DFT results

Task: estimate the HISS+SOC result for the (110) surface of wurtzite-derived Mg2SbN3 (Cmc21) (15.4 Å film).
Answer: ionization potential 6.60 eV

Q: What does optPBE-vdW give for the (110) surface of Rb2KOCl (Cmcm) (3.9 Å film)?
A: The ionization potential is 2.31 eV.

Task: estimate the optPBE-vdW result for the CuAsTe3 (1 1 0) surface (Cmc21, orthorhombic) (t_film = 12.4 Å).
Answer: ionization potential 4.56 eV

Q: What does PBEsol+SOC give for the (1 0 0) facet of zinc chromium oxide (Zn2Cr3O8) (C2/m, monoclinic) (t_film = 9.5 Å)?
A: The ionization potential is 5.28 eV.

Q: What does HSE06 give for the (1 1 0) facet of magnesium tin antimonide (MgSn2Sb2) (Cmc21, orthorhombic) (t_film = 9.1 Å) (remark: doubtful: this k-mesh is coarse for a metal)?
A: The ionization potential is 4.25 eV.

Task: estimate the MGGAC result for the ordered GaP0.2Sb0.8 (0 1 0) surface (Imm2, orthorhombic) (t_film = 10.6 Å).
Answer: ionization potential 5.16 eV

Task: estimate the LDA result for a 2D sheet of CaPS3 (R-3, rhombohedral) (1L).
Answer: ionization potential 7.00 eV

Q: What does PBEsol give for the (11-20) facet of cesium potassium cadmium phosphide (Cs2K2CdP2) (R-3m, rhombohedral) (t_film = 8.6 Å)?
A: The ionization potential is 2.69 eV.